Simulation summary

Within HSE06 hybrid DFT, the HfSnO₄ (100) surface (space group Cmmm, No. 65) (O termination above HfSnO₂, from the bulk band edges) is found to have an EA of 4.54 eV.

Within PBE0, a vacancy of Si next to interstitial Li in α-quartz SiO2 (space group P3221) (remark: the host may rearrange around v_Si–Li_i(-1)) is found to have a (−/2−) CTL above the VBM of 4.57 eV.

the BaCa₂MgSi₂O₈ (101̄0) surface (space group P3̄, No. 147) (a half-occupied layer of BaMg termination above O) was studied in r2SCAN meta-GGA, where its ESS − EV (filled surface states) equals 0.30 eV and its half the trace of the surface stress tensor (tensile positive) equals 0.3 N/m.

Within r2SCAN+U, the neutral O vacancy in Ca₃Fe₂O₇ (space group Cmc2₁, No. 36) (site 4a at 0 0.31 0.54, O-rich) is found to have a formation energy E_f of 0.67 eV.

Within r2SCAN meta-GGA, the YbNi₄Au (110) surface (space group F4̄3m, No. 216) (a half-occupied layer of Ni termination above YbNi₂Au) is found to have a change in distance of the outermost Ni atoms from the slab midplane on relaxation of -0.20 Å.

Within r2SCAN meta-GGA, the RuPdAl₂ (001) surface (space group P4/mmm, No. 123) (a half-occupied layer of Pd termination above Al) is found to have a work function of 3.78 eV.

Pb₃MgBr₈ (space group R3̄m, No. 166) was studied in r2SCAN+rVV10, where its E_exf per unit area equals 10.3 meV Å⁻², its layer exfoliation energy (ΔE_exf) equals 55 meV atom⁻¹ and its exfoliation energy from a more stable stacking equals 10.9 meV Å⁻².

N migration by the interstitial mechanism in LaAlO3 (space group R-3c) (rhombohedral, charge -1) was studied in HSE06 hybrid DFT, where its migration barrier for 3D diffusion equals 1.34 eV.

Within r2SCAN+rVV10 with HSE06 band edges, V on Sn's site in Cd2Sn2AsP3 (space group C2) is found to have a number of unpaired electrons per defect of charge +1 of 0.00, a number of unpaired electrons per defect of charge 0 of 1 and a number of unpaired electrons per defect of charge -1 of 2.

The Ag vacancy in Ag₂CdSiTe₄ (space group I4̄2m, No. 121) was studied in HSE06 hybrid DFT, where its (0/−) CTL above the VBM equals 0.04 eV and its (0/−) CTL below the CBM equals 1.07 eV.

Within r2SCAN+rVV10 with HSE06 band edges, antisite F on the O sublattice in SnB₂O₃F₂ (space group P31m, No. 157) (in the growth that favours it most) (remark: further charges may be stable) is found to have a defect formation energy E^f for a mid-gap Fermi level of 1.22 eV.

the ZnGeAs₂ (011̄2) surface (space group R3m, No. 160) (a half-occupied layer of Zn termination above Ge) was studied in r2SCAN meta-GGA, where its work function equals 4.13 eV.